Relaxed structures from a DFT study of Al on C's site next to interstitial C in C (Fd-3m)

They can include metastable forms and reference structures, such as a clean host or a free molecule. Learned potentials proposed many of the starting structures, and made any amorphous part.

A periodic cell (AlC256, net moment 1 μB), relaxed in r2SCAN:
257
Lattice="-7.1201 7.1201 7.1201 7.1201 -7.1201 7.1201 7.1201 7.1201 -7.1201" pbc="T T T"
C 6.232 6.224 -6.224
C 7.121 5.338 -5.334
C 5.344 7.121 -5.334
C 4.454 6.232 -4.453
C 8.002 6.224 -4.428
C 6.221 8.006 -4.422
C 4.43 9.791 -4.417
C 7.12 3.559 -3.559
C 5.34 5.339 -3.562
C 8.888 5.346 -3.551
C 3.568 7.131 -3.562
C 7.113 7.116 -3.545
C 5.332 8.9 -3.54
C 3.552 10.674 -3.544
C 6.225 2.671 -2.672
C 9.793 2.67 -2.667
C 4.447 4.445 -2.683
C 8.008 4.446 -2.667
C 6.226 6.224 -2.666
C 4.448 8.011 -2.663
C 2.664 9.789 -2.662
C 3.54 1.796 -1.795
C 7.116 1.785 -1.779
C 5.332 3.556 -1.788
C 8.902 3.556 -1.78
C 3.543 5.329 -1.792
C 7.117 5.331 -1.782
C 1.785 7.127 -1.78
C 5.332 7.112 -1.779
C 3.556 8.9 -1.775
C 10.655 1.76 -1.739
C 2.624 0.926 -0.895
C 6.221 0.898 -0.892
C 9.767 0.896 -0.86
C 4.433 2.67 -0.896
C 8.006 2.668 -0.891
C 2.622 4.414 -0.911
C 6.222 4.437 -0.901
C 0.894 6.24 -0.885
C 4.438 6.217 -0.894
C 8.012 6.219 -0.899
C 2.669 8.012 -0.887
C 6.226 8.002 -0.894
C 4.445 9.792 -0.89
C 2.665 11.572 -0.893
C 0.791 2.712 -0.328
C 0.013 -0.009 0.009
C 3.536 0.021 -0.002
C 7.113 0.011 -0.004
C 10.681 -0.003 0.008
C 5.328 1.782 -0.003
C 8.887 1.782 0.011
C 3.533 3.543 -0.003
C 7.116 3.549 -0.011
C 1.757 5.333 0.009
C 5.332 5.318 -0.019
C 8.904 5.328 -0.01
C 0.002 7.13 0.01
C 3.557 7.116 0.002
C 7.123 7.106 -0.019
C 1.775 8.904 -0.003
C 5.337 8.897 -0.005
C 0.004 10.677 -0.001
C 1.778 12.46 0
C 1.774 1.777 0.145
C -0.072 3.655 0.237
C 2.659 -0.881 0.894
C 6.223 -0.875 0.878
C 9.792 -0.884 0.886
C 4.44 0.899 0.893
C 8.001 0.902 0.888
C 11.579 0.889 0.893
C 6.222 2.667 0.885
C 9.79 2.668 0.894
C 4.435 4.443 0.883
C 8.011 4.428 0.872
C 2.668 6.226 0.894
C 6.224 6.194 0.855
C -0.889 6.257 0.92
C 0.893 8.015 0.896
C 4.454 8.008 0.888
C -0.882 9.79 0.886
C 2.658 9.791 0.878
C 0.889 11.571 0.891
C 0.884 0.858 0.96
C -0.946 2.69 0.995
C 2.689 2.669 0.957
C 0.875 4.518 0.998
C 7.125 5.301 1.747
C 5.36 7.087 1.745
C 3.554 -1.766 1.775
C 7.121 -1.759 1.758
C 1.773 -0.017 1.817
C 5.335 0.007 1.777
C 8.899 0.019 1.764
C -0.018 1.775 1.836
C 3.572 1.782 1.813
C 7.113 1.781 1.779
C 10.682 1.783 1.785
C -1.82 3.567 1.841
C 1.783 3.579 1.835
C 5.332 3.551 1.775
C 8.902 3.551 1.777
C 3.557 5.338 1.785
C -0.004 5.39 1.845
C -1.78 7.134 1.791
C 1.782 7.127 1.791
C 0.003 8.904 1.784
C 3.553 8.92 1.769
C -1.769 10.675 1.771
C 1.776 10.686 1.781
C 8.016 -0.855 2.637
C 8.042 6.152 2.621
C 2.648 -2.643 2.677
C 4.448 -0.882 2.669
C 2.67 0.887 2.691
C 6.227 0.896 2.669
C 9.792 0.896 2.666
C 0.885 2.673 2.705
C 4.456 2.668 2.686
C 8.009 2.666 2.667
C 6.228 4.434 2.657
C 9.797 4.434 2.673
C -0.902 4.465 2.707
C 2.672 4.456 2.698
C -2.67 6.233 2.674
C 4.455 6.225 2.671
C 0.887 6.257 2.707
C -0.89 8.02 2.679
C 2.678 8.016 2.68
C 0.891 9.793 2.673
C -0.888 11.567 2.669
C 3.54 -3.524 3.546
C 7.169 -3.479 3.488
C 8.93 -1.71 3.5
C 8.915 5.309 3.546
C 7.17 7.005 3.456
C 5.346 -1.769 3.557
C 3.563 0 3.569
C 7.123 0.011 3.553
C 1.779 1.778 3.578
C 5.345 1.781 3.566
C 8.9 1.781 3.559
C -0.009 3.564 3.584
C 3.563 3.559 3.574
C 7.119 3.552 3.555
C -1.787 5.349 3.578
C 1.77 5.341 3.583
C 5.338 5.323 3.553
C -0.001 7.139 3.58
C 3.545 7.1 3.584
C -1.782 8.905 3.557
C 1.783 8.904 3.565
C 8.068 -2.56 4.33
C 6.237 -0.881 4.45
C 9.8 -0.87 4.437
C 8.012 0.894 4.449
C 8.012 4.438 4.445
C 6.233 6.195 4.43
C -2.68 8.016 4.445
C 4.462 -2.657 4.453
C 2.672 -0.891 4.455
C 0.888 0.886 4.459
C 4.456 0.891 4.453
C -0.896 2.67 4.463
C 2.672 2.669 4.459
C 6.234 2.667 4.451
C 4.451 4.442 4.455
C -2.676 4.452 4.46
C 0.882 4.452 4.463
C -0.897 6.242 4.461
C 2.654 6.215 4.459
C 0.888 8.02 4.461
C 4.352 7.9 4.585
C 6.548 -4.17 4.707
C 8.925 -3.533 5.097
C 3.569 -1.778 5.347
C 7.142 -1.757 5.341
C 1.784 -0.005 5.34
C 5.346 0.004 5.343
C -0.004 1.776 5.344
C 3.568 1.778 5.339
C 7.123 1.781 5.339
C -1.786 3.563 5.346
C 1.777 3.559 5.344
C 5.344 3.556 5.341
C 8.896 3.556 5.341
C -3.565 5.343 5.34
C -0.007 5.347 5.346
C 3.557 5.327 5.348
C 7.12 5.326 5.334
C -1.791 7.134 5.339
C 5.361 -3.511 5.411
C 1.773 7.124 5.35
C 5.313 7.059 5.376
C 7.77 -4.383 5.471
C 4.458 -4.453 6.25
C 2.676 -2.675 6.228
C 4.454 -0.88 6.238
C 2.681 0.889 6.219
C 6.236 0.893 6.231
C 0.89 2.669 6.225
C 4.456 2.668 6.228
C 8.009 2.669 6.229
C 2.669 4.445 6.231
C 6.234 4.442 6.231
C -0.898 4.459 6.228
C 0.884 6.236 6.232
C 8.01 6.222 6.225
C -2.685 6.251 6.222
C 6.241 7.973 6.219
C 6.229 -2.616 6.313
C 4.452 6.191 6.258
C 5.357 -5.326 7.129
C 3.564 -3.558 7.13
C 3.566 0.001 7.113
C 1.796 1.775 7.095
C 5.347 1.781 7.117
C -3.566 3.567 7.112
C -0.004 3.563 7.112
C 3.566 3.558 7.115
C 1.78 5.345 7.115
C 5.343 5.321 7.133
C -1.792 5.365 7.103
C 5.338 -1.744 7.157
C 4.444 -2.664 8.032
C 2.679 -0.901 7.995
C 0.92 0.882 7.964
C 4.457 0.892 8.003
C -0.893 2.669 7.993
C 2.68 2.668 7.991
C 4.46 4.442 8.009
C -2.674 4.483 7.978
C 0.89 4.457 7.996
C 0.037 1.751 8.841
C 3.559 -1.782 8.905
C 1.795 -0.025 8.865
C 3.571 1.777 8.878
C -1.801 3.604 8.854
C 1.791 3.566 8.873
C 3.57 5.345 8.885
C -0.752 0.754 9.655
C 2.683 0.872 9.748
C 0.906 2.664 9.743
C -2.749 2.801 9.698
C 4.468 2.67 9.764
C -0.898 4.476 9.755
C 2.687 4.465 9.756
C 1.799 1.749 10.608
C 3.589 3.559 10.628
C 3.559 -0.002 10.671
Al -1.672 1.818 10.752
C 0.905 0.768 11.429
C 2.708 2.666 11.472
C 2.674 -0.9 11.561
C -0.025 1.537 12.24
C 1.772 -0.015 12.44

A periodic cell (AlC256, charge -1), relaxed in r2SCAN:
257
Lattice="-7.1201 7.1201 7.1201 7.1201 -7.1201 7.1201 7.1201 7.1201 -7.1201" pbc="T T T"
C 5.326 7.042 -5.312
C 8.002 6.234 -4.457
C 6.211 8.014 -4.468
C 4.445 6.185 -4.423
C 7.115 3.561 -3.556
C 3.563 7.111 -3.559
C 7.11 7.127 -3.572
C 3.553 3.547 -3.544
C 5.334 5.319 -3.544
C 9.704 2.785 -2.754
C 2.662 2.666 -2.657
C 6.23 2.671 -2.662
C 4.448 4.438 -2.657
C 7.986 4.479 -2.666
C 2.672 6.231 -2.667
C 6.218 6.236 -2.672
C 4.45 8.011 -2.675
C 2.682 9.786 -2.677
C 3.554 1.781 -1.771
C 7.122 1.782 -1.772
C 1.771 3.562 -1.771
C 5.338 3.556 -1.773
C 8.876 3.601 -1.793
C 3.561 5.339 -1.777
C 7.105 5.358 -1.784
C 1.794 7.136 -1.78
C 5.336 7.125 -1.784
C 3.567 8.902 -1.784
C 1.795 10.667 -1.786
Al 10.778 1.776 -1.681
C 2.664 0.891 -0.888
C 6.227 0.892 -0.881
C 0.876 2.68 -0.866
C 4.447 2.669 -0.886
C 8.011 2.67 -0.889
C 2.672 4.457 -0.885
C 6.228 4.452 -0.891
C 4.452 6.233 -0.891
C 0.914 6.266 -0.89
C 2.682 8.019 -0.892
C 6.224 8.014 -0.892
C 0.899 9.785 -0.892
C 0.916 13.305 -0.893
C 12.341 1.182 -0.118
C 3.554 0.004 -0.003
C 7.109 -0.007 0.009
C 1.77 1.784 0.001
C 5.338 1.78 0.001
C 8.875 1.753 0.032
C 3.559 3.559 -0.003
C 7.123 3.559 -0.002
C 0.074 3.674 0.025
C 5.341 5.338 -0.004
C 1.811 5.38 0.005
C 0.012 7.144 0.004
C 3.572 7.13 0.001
C 1.789 8.904 0.001
C 0.005 10.667 -0.002
C 1.794 12.44 -0.005
C 0.026 14.162 -0.012
C 6.222 -0.892 0.894
C 11.494 0.673 0.911
C 0.871 0.894 0.873
C 4.446 0.894 0.886
C 7.984 0.887 0.919
C 2.667 2.674 0.89
C 6.229 2.665 0.887
C 9.804 2.677 0.879
C 4.45 4.441 0.88
C 0.942 4.519 0.899
C 8.013 4.454 0.884
C 2.69 6.249 0.89
C 6.232 6.228 0.883
C -0.879 6.268 0.903
C 0.899 8.022 0.894
C 4.457 8.012 0.889
C 2.676 9.791 0.892
C 0.896 11.556 0.888
C -0.886 13.299 0.896
C -0.782 2.902 1
C 10.704 1.761 1.747
C 3.555 -1.762 1.766
C 1.766 0.007 1.771
C 5.334 0.009 1.775
C 8.887 -0.023 1.791
C -0.007 1.814 1.775
C 3.555 1.782 1.775
C 7.109 1.775 1.79
C 5.342 3.547 1.767
C 1.791 3.577 1.783
C 8.91 3.561 1.777
C 3.57 5.329 1.764
C 7.124 5.333 1.773
C 0.017 5.384 1.799
C -1.777 7.144 1.794
C 1.794 7.136 1.788
C 5.347 7.113 1.771
C -0.004 8.907 1.778
C 3.566 8.902 1.784
C -1.784 10.667 1.786
C 1.782 10.681 1.776
C 0.001 12.437 1.783
C -1.756 3.674 1.856
C 2.672 -2.642 2.648
C 6.235 4.424 2.65
C 4.453 6.194 2.64
C 6.223 -2.666 2.675
C 4.446 -0.869 2.656
C 8.002 -0.896 2.68
C 2.661 0.897 2.662
C 6.223 0.895 2.672
C 9.796 0.881 2.662
C -2.648 2.68 2.658
C 0.894 2.682 2.676
C 4.448 2.665 2.663
C 8.017 2.665 2.665
C -0.883 4.52 2.723
C 2.677 4.45 2.67
C -2.672 6.266 2.696
C 0.902 6.253 2.684
C -0.888 8.022 2.681
C 2.683 8.015 2.677
C -2.674 9.785 2.681
C 0.878 9.788 2.659
C -0.893 11.556 2.677
C 3.545 -3.52 3.537
C 5.336 -1.745 3.543
C 5.35 5.29 3.528
C 3.587 7.081 3.535
C 7.13 7.097 3.549
C 7.115 -3.559 3.572
C 1.773 -1.764 3.554
C 8.898 -1.785 3.568
C 3.553 0.014 3.552
C 7.12 0.01 3.559
C -1.78 1.784 3.552
C 1.776 1.787 3.558
C 5.336 1.779 3.558
C 8.91 1.777 3.552
C 3.56 3.549 3.554
C 7.129 3.545 3.551
C -3.553 3.562 3.553
C 0.001 3.577 3.572
C 1.784 5.342 3.566
C -1.777 5.38 3.593
C -3.562 7.136 3.576
C 0.007 7.136 3.576
C -1.781 8.904 3.571
C 1.771 8.924 3.553
C 4.593 7.853 4.33
C 4.45 -2.603 4.421
C 2.661 -0.867 4.443
C 6.236 -0.862 4.445
C 0.88 0.897 4.443
C 4.445 0.899 4.446
C 8.019 0.896 4.445
C -0.892 2.674 4.448
C 2.666 2.666 4.447
C 6.234 2.662 4.445
C 4.45 4.421 4.437
C 8.028 4.424 4.445
C 6.264 6.13 4.405
C 6.217 -4.443 4.465
C 8.01 -2.661 4.458
C -2.667 4.457 4.454
C 0.889 4.45 4.458
C -4.449 6.231 4.454
C -0.892 6.249 4.472
C 2.674 6.215 4.456
C -2.673 8.019 4.463
C 0.895 8.015 4.465
C 5.389 6.964 5.245
C 5.374 -3.405 5.313
C 3.551 -1.738 5.333
C 7.15 -1.725 5.34
C 1.77 0.014 5.334
C 5.341 0.019 5.338
C -0.007 1.782 5.337
C 3.556 1.781 5.337
C 7.127 1.781 5.337
C 1.772 3.549 5.341
C 5.342 3.543 5.334
C -1.785 3.559 5.341
C -3.559 5.339 5.343
C 3.55 5.297 5.332
C 7.145 5.289 5.325
C -5.341 7.111 5.344
C 7.085 -5.359 5.365
C -0.017 5.329 5.351
C -1.781 7.13 5.354
C 1.753 7.081 5.369
C 2.639 -2.603 6.232
C 6.283 -2.567 6.221
C 0.875 -0.869 6.228
C 4.449 -0.857 6.231
C 2.665 0.899 6.227
C 6.235 0.901 6.23
C -2.668 2.669 6.229
C 0.881 2.665 6.229
C 4.447 2.662 6.229
C -4.439 4.438 6.23
C -0.902 4.441 6.232
C 2.656 4.421 6.232
C 6.237 4.421 6.225
C 4.432 6.146 6.214
C -2.673 6.232 6.234
C 0.859 6.194 6.235
C 6.25 7.793 6.156
C 4.547 -4.041 6.328
C 2.549 7.853 6.375
C 1.761 -1.745 7.118
C 5.351 -1.719 7.133
C -0.006 0.009 7.116
C 3.556 0.019 7.122
C -1.781 1.78 7.12
C 1.776 1.779 7.118
C 5.338 1.783 7.12
C -0.015 3.547 7.123
C 3.553 3.543 7.123
C -3.554 3.556 7.12
C -1.786 5.338 7.123
C 1.746 5.29 7.132
C 5.336 5.296 7.118
C 5.423 -4.662 7.205
C 3.531 -3.405 7.155
C 3.464 6.964 7.171
C 2.663 -0.862 8.017
C 0.891 0.895 8.005
C 4.448 0.901 8.016
C -0.895 2.665 8.01
C 2.663 2.662 8.015
C 6.228 2.664 8.009
C 0.868 4.424 8.016
C 4.443 4.421 8.018
C -2.673 4.452 8.01
C 2.624 6.13 8.046
C -4.453 6.236 8
C 4.439 -2.567 8.064
C 3.558 -1.725 8.932
C 1.778 0.01 8.901
C 0.009 1.775 8.891
C 3.555 1.781 8.909
C 1.769 3.545 8.911
C -1.784 3.559 8.904
C -0.009 5.333 8.905
C 3.543 5.289 8.927
C 2.677 -2.661 9.792
C 0.898 -0.896 9.784
C -0.863 0.887 9.766
C 2.664 0.896 9.801
C -2.67 2.67 9.793
C 0.884 2.665 9.798
C 2.663 4.424 9.81
C 1.786 -1.785 10.68
C -1.75 1.753 10.656
C 1.77 1.777 10.692
C 0.881 0.881 11.578

A periodic cell (AlC256, charge -2, net moment 1 μB), relaxed in r2SCAN:
257
Lattice="-7.1201 7.1201 7.1201 7.1201 -7.1201 7.1201 7.1201 7.1201 -7.1201" pbc="T T T"
C 5.323 7.043 -5.312
C 8.002 6.232 -4.457
C 6.208 8.011 -4.472
C 4.448 6.182 -4.422
C 7.119 3.559 -3.554
C 3.564 7.109 -3.561
C 7.109 7.126 -3.574
C 3.552 3.545 -3.542
C 5.334 5.317 -3.543
C 2.66 2.665 -2.655
C 6.232 2.67 -2.66
C 9.737 2.754 -2.722
C 4.449 4.436 -2.656
C 7.994 4.472 -2.663
C 2.673 6.231 -2.668
C 6.22 6.234 -2.672
C 4.451 8.01 -2.676
C 2.683 9.785 -2.678
C 3.554 1.781 -1.77
C 7.126 1.781 -1.771
C 1.769 3.561 -1.77
C 5.339 3.555 -1.772
C 8.889 3.591 -1.788
C 3.561 5.338 -1.777
C 7.108 5.356 -1.784
C 1.797 7.139 -1.78
C 5.336 7.123 -1.785
C 3.568 8.901 -1.785
C 1.796 10.665 -1.786
Al 10.879 1.754 -1.579
C 2.662 0.89 -0.888
C 6.229 0.891 -0.881
C 0.871 2.678 -0.868
C 4.447 2.668 -0.886
C 8.015 2.668 -0.887
C 2.671 4.456 -0.886
C 6.23 4.451 -0.891
C 4.452 6.232 -0.891
C 0.918 6.271 -0.891
C 2.684 8.02 -0.892
C 6.223 8.015 -0.893
C 0.9 9.785 -0.892
C 0.916 13.302 -0.891
C 12.259 1.183 -0.199
C 3.553 0.003 -0.002
C 7.109 -0.009 0.008
C 1.767 1.783 0.001
C 5.338 1.78 0
C 8.877 1.75 0.029
C 3.558 3.558 -0.004
C 7.125 3.558 -0.003
C 0.064 3.67 0.02
C 5.342 5.337 -0.005
C 1.809 5.379 0.005
C 0.015 7.147 0.005
C 3.572 7.129 0.001
C 1.791 8.904 0.002
C 5.338 8.9 0
C 0.006 10.667 -0.001
C 1.795 12.437 -0.005
C 0.026 14.163 -0.015
C 6.221 -0.892 0.893
C 11.509 0.671 0.908
C 0.866 0.891 0.87
C 4.446 0.895 0.884
C 7.986 0.887 0.919
C 2.664 2.674 0.888
C 6.23 2.664 0.886
C 9.808 2.679 0.874
C 4.45 4.44 0.878
C 0.935 4.516 0.896
C 8.013 4.455 0.883
C 2.69 6.247 0.89
C 6.232 6.228 0.883
C -0.878 6.274 0.904
C 0.901 8.023 0.896
C 4.457 8.011 0.89
C -0.89 9.785 0.892
C 2.678 9.79 0.894
C 0.897 11.555 0.891
C -0.886 13.3 0.896
C -0.81 2.89 0.972
C 10.709 1.756 1.741
C 3.555 -1.764 1.769
C 1.764 0.006 1.77
C 5.333 0.01 1.773
C 8.887 -0.025 1.791
C -0.021 1.811 1.761
C 3.553 1.782 1.773
C 7.11 1.775 1.79
C 5.342 3.546 1.765
C 1.786 3.576 1.78
C 8.913 3.56 1.774
C -1.761 3.67 1.845
C 3.569 5.326 1.763
C 7.124 5.332 1.772
C 0.015 5.383 1.797
C -1.776 7.147 1.796
C 1.795 7.135 1.79
C 5.347 7.111 1.771
C 0.001 8.908 1.782
C 3.567 8.901 1.787
C -1.782 10.667 1.788
C 1.785 10.679 1.781
C 0.001 12.437 1.782
C 6.234 4.422 2.648
C 4.452 6.191 2.639
C 6.222 -2.665 2.675
C 2.675 -2.648 2.656
C 4.446 -0.865 2.654
C 8.003 -0.896 2.68
C 2.659 0.898 2.66
C 6.223 0.897 2.671
C 9.799 0.88 2.659
C -2.649 2.678 2.653
C 0.885 2.68 2.667
C 4.447 2.664 2.661
C 8.018 2.665 2.664
C 2.674 4.449 2.668
C -0.886 4.516 2.717
C -2.673 6.271 2.7
C 0.902 6.252 2.683
C -0.886 8.023 2.683
C 2.686 8.013 2.681
C -2.673 9.785 2.682
C 0.886 9.786 2.668
C -0.891 11.555 2.679
C 5.335 -1.738 3.538
C 3.551 0.017 3.55
C -1.781 1.783 3.548
C 8.912 1.776 3.55
C 5.351 5.287 3.525
C 3.589 7.081 3.535
C 7.129 7.095 3.549
C 5.367 8.87 3.539
C 7.113 -3.56 3.575
C 3.55 -3.529 3.551
C 1.774 -1.766 3.556
C 8.899 -1.786 3.568
C 7.12 0.012 3.559
C 1.771 1.787 3.553
C 5.336 1.78 3.557
C 3.558 3.549 3.552
C 7.13 3.544 3.55
C -0.002 3.576 3.568
C 1.784 5.341 3.566
C -1.777 5.379 3.591
C -3.562 7.139 3.579
C 0.008 7.135 3.577
C -1.779 8.904 3.573
C 1.785 8.921 3.567
C 4.591 7.849 4.32
C 4.451 -2.59 4.415
C 2.66 -0.863 4.442
C 6.237 -0.858 4.444
C 0.878 0.898 4.441
C 4.445 0.901 4.445
C 8.021 0.897 4.444
C -0.894 2.674 4.446
C 2.663 2.666 4.444
C 6.234 2.663 4.444
C 4.449 4.42 4.436
C 8.029 4.423 4.445
C 6.265 6.125 4.402
C 6.213 -4.441 4.47
C 8.011 -2.66 4.459
C 0.887 4.449 4.456
C -2.667 4.456 4.453
C -4.449 6.231 4.455
C -0.892 6.247 4.471
C 2.674 6.214 4.456
C -2.674 8.02 4.465
C 0.899 8.013 4.468
C 5.396 6.963 5.242
C 5.371 -3.367 5.314
C 3.549 -1.73 5.33
C 7.157 -1.716 5.341
C 1.768 0.017 5.333
C 5.341 0.022 5.338
C -0.009 1.782 5.335
C 3.554 1.782 5.336
C 7.128 1.782 5.336
C 1.771 3.549 5.34
C 5.342 3.543 5.334
C -1.786 3.558 5.34
C -3.559 5.338 5.343
C 3.551 5.297 5.333
C 7.146 5.287 5.325
C -5.342 7.109 5.346
C 7.079 -5.364 5.37
C -0.019 5.326 5.351
C -1.781 7.129 5.354
C 1.753 7.081 5.371
C 2.633 -2.59 6.233
C 6.291 -2.553 6.218
C 0.872 -0.865 6.228
C 4.45 -0.852 6.232
C 2.664 0.901 6.227
C 6.236 0.903 6.23
C -2.668 2.668 6.229
C 0.88 2.664 6.228
C 4.447 2.663 6.228
C -4.438 4.436 6.231
C -0.904 4.44 6.232
C 2.655 4.42 6.231
C 6.237 4.421 6.226
C 4.432 6.147 6.213
C -2.673 6.232 6.234
C 0.857 6.191 6.233
C 6.246 7.791 6.17
C 4.534 -3.94 6.315
C 2.538 7.849 6.373
C 1.756 -1.738 7.117
C 5.354 -1.71 7.136
C -0.008 0.01 7.115
C 3.556 0.022 7.123
C 1.775 1.78 7.117
C 5.339 1.784 7.121
C -0.017 3.546 7.124
C 3.552 3.543 7.123
C -3.553 3.555 7.121
C -1.787 5.337 7.123
C 1.743 5.287 7.132
C 5.335 5.297 7.117
C 5.379 -4.659 7.16
C 3.533 -3.367 7.153
C 3.46 6.963 7.178
C 2.662 -0.858 8.019
C 0.89 0.897 8.005
C 4.448 0.903 8.018
C -0.896 2.664 8.011
C 2.662 2.663 8.016
C 0.866 4.422 8.016
C 4.444 4.421 8.019
C -2.672 4.451 8.011
C 2.62 6.125 8.046
C -4.454 6.234 8.001
C 4.436 -2.553 8.073
C 3.559 -1.716 8.939
C 1.777 0.012 8.902
C 0.008 1.775 8.891
C 3.555 1.782 8.91
C 1.768 3.544 8.912
C -1.785 3.558 8.906
C -0.01 5.332 8.905
C 3.543 5.287 8.928
C 2.677 -2.66 9.792
C 0.898 -0.896 9.784
C -0.863 0.887 9.768
C 2.663 0.897 9.802
C -2.669 2.668 9.797
C 0.882 2.665 9.8
C 2.664 4.423 9.81
C 3.568 -3.559 10.671
C 1.786 -1.786 10.68
C 1.768 1.776 10.694
C 0.877 0.88 11.581
